Simulation summary

Calculations on Ruddlesden-Popper Sr3Cr2O7 with DFT (r2SCAN) yield a G of 88 GPa and a Young's modulus of 223 GPa.
With r2SCAN+rVV10, we obtain for Ag3InHfO5 (P31m) a magnetization M of 0.0 μB/atom.
Calculations on CaInO(AsO4) (P-1, #2) with r2SCAN+U+rVV10 yield a density of 4.76 g/cc.
With r2SCAN+U, we obtain for cesium iron(III) diphosphate (P21/c, #14) a bulk modulus B_0 of 62 GPa.
With DFT (r2SCAN), we obtain for Ge3WN6 (P21/m) a mean atomic volume of 12 A^3/atom.
With DFT (r2SCAN), we obtain for Fe3Pd4Al8 (I4/mmm) an enthalpy of formation of -0.6 eV atom⁻¹.
With r2SCAN+rVV10, we obtain for GeTeS (Cc) a magnetization M of 0.0 μB/atom.
Calculations on Pd2SnBi2 (Cmc21, #36) with r2SCAN+rVV10 yield a density of 11.00 g/cc, a formation energy with respect to competing phases of 22 meV per atom, a cohesive energy E_c of 3.81 eV atom⁻¹ and a density of states at the Fermi energy of 0.49 per eV per atom.
With DFT (r2SCAN), we obtain for Mg6ZnFe17O31N (P1, #1) an enthalpy of formation of -1.9 eV atom⁻¹.
With DFT (r2SCAN), we obtain for GeIrO3 (P21/c, #14) a mean atomic volume of 10 A^3/atom.
With hybrid DFT (HSE06), we obtain for Cs2Hg(TeO3)2 (C2/m, #12) a calculated E_g (direct) of 4.32 eV and a calculated energy gap including spin-orbit interaction of 4.17 eV.
Calculations on ordered K0.75Li0.25Ge (Pnma, #62) (start: r²SCAN) with G₀W₀@r2SCAN yield a smallest vertical quasi-particle gap at the G₀W₀ level with an r²SCAN reference of 2.14 eV and a smallest vertical gap minus band gap by single-shot GW on r2SCAN orbitals of 0.00 eV.
Calculations on Si2CO2 (Cmc21, #36) with r2SCAN+rVV10 yield an enthalpy of formation of -1.8 eV atom⁻¹.
With DFT (r2SCAN), we obtain for Ge3MoN3 (P-1) a mean atomic volume of 14 A^3/atom.
With r2SCAN+rVV10, we obtain for Mg5CrAs4 (Pm, #6) a mean atomic volume of 21 A^3/atom.
With DFT (r2SCAN), we obtain for the (211) VMo surface (Pm-3m, #221) a work function Φ of 4.0 eV.